Calculated properties

LAK ΔSCF on r²SCAN geometries gives an O atom (neighbours Ga at 1.83 Å (which has 4 O), Ga at 1.88 Å (5 O), Ga at 2.03 Å (5 O)) in glassy Ga2O3 (quenched, defect-free, sample ID 5) (remark: not checked against measurements; a learned potential made the glass) an O 1s core-level binding energy shift relative to the O average in the defect-free film of -0.22 eV.
PBEsol ΔSCF on r²SCAN geometries predicts that S_{O}-Sc_{Hf} in monoclinic hafnium oxide (charge +1, on the O site with 3 Hf at 2.04 to 2.14 Å, atom: O with 1 S at 1.70 Å, 2 Hf at 2.14 to 2.22 Å and 1 Sc at 2.27 Å, 1.7 Å from the defect) (remark: such values missed their lab check) has an O 1s XPS chemical shift vs. the equivalent site in the defect-free crystal of 2.07 eV and an O 1s binding energy minus its site-averaged value in the defect-free lattice of 1.83 eV.
r²SCAN ΔSCF on r²SCAN+rVV10 geometries gives an O atom (bonded to C and Al, and to Si of the surface) of intact adsorbed AlMe2(OiPr) on siloxane-bridged bare (0001) termination of α-quartz SiO2 (coverage = 0.70/nm2) (remark: not checked against measurements) a ΔBE(O 1s) vs. O bonded to C and Al in AlMe2(OiPr)(g) of 1.15 eV, an initial-state part of the O 1s shift (relative to O bonded to C and Al in gaseous AlMe2(OiPr)) of 1.90 eV and a final-state (screening) part of the O 1s shift (relative to O bonded to C and Al in gaseous AlMe2(OiPr)) of -0.75 eV.